Simulation summary

crystal; space group; system; theory; remark; result; experiment
rhombohedral Cs₂Mn₃GeF₁₂; R3̄m, no. 166; -; PBE+U; -; net magnetic moment μ 0.28 μB per atom; -
trigonal TaNb₂MoCo₈; P3m1, no. 156; -; GGA-PBEsol; doubtful; average volume per atom 12.1 Å3/atom; -
tetragonal BaCuGaP₂; I4̄m2, no. 119; -; GGA-PBEsol; -; "lattice parameter a 3.892 Å; c-axis lattice parameter 13.01 Å; ρ 5.603 g/cm³; average nearest-neighbour interatomic distance 2.599 Å; d_min(Ga–first shell) 2.426 Å; longest center-to-vertex distance in the Ga coordination polyhedron 2.426 Å"; -
tetragonal HfTiO₄; I4̄m2, no. 119; at 12 GPa; revPBE; -; calculated band gap 2.17 eV; HfTiO4 (orthorhombic, Pbcn): optical gap 3.42 eV (film, annealed, indirect allowed transition, XPS Hf:Ti 0.38:0.62, optical absorption)
trigonal WMoN₂; P3̄m1, no. 164; +1.2% biaxial strain in the (0001) plane; SevenNet-l3i5 (machine-learned potential); -; "total energy per atom referenced to zero strain 4.876 meV atom⁻¹; mean in-plane stress σ∥ (positive = tensile) 6.065 GPa"; -
trigonal SnZnSe₂; P3m1, no. 156; -; PET-OMat-S (machine-learned potential); without LO-TO splitting; highest phonon wavenumber at q = 0 (without LO–TO splitting) 213 cm⁻¹; -
monoclinic SnSiO₃; P2/c, no. 13; -; r²SCAN+rVV10; -; calculated band gap 2.70 eV; -
cubic LiCNi₃; Pm3̄m, no. 221; -; MACE-MPA-0 (machine-learned potential); -; "polycrystalline P-wave velocity 6.452 km s⁻¹; transverse sound velocity vt of the polycrystalline aggregate 3.271 km s⁻¹; θD from elastic constants 496.9 K"; -
tetragonal SnSiGe₂; I4̄2d, no. 122; -; GGA-PBEsol; -; average volume per atom 24.6 Å3/atom; -
Ga₃As₃H₂; -; two-dimensional crystal; GGA-PBE; doubtful; ionization potential 3.69 eV; -
Cd2MgS3; P3m1; -; GGA-PBEsol; -; electron effective mass 0.16 m_0; -
tetragonal Ga₅P₄As; I4̄m2, no. 119; -; GGA-PBE; -; ΔEf -0.41 eV per atom; -